| Formula | Symmetry | Functional | Calculated bandgap with any SOC correction, minus the depth of the electron polaron level [eV] |
|---|---|---|---|
| Lu3Bi(BO3)4 | R3 | derived from HSE06, and from the study of self-trapping (r2SCAN, with the carrier's self-interaction removed), with any spin-orbit correction | 1.27 |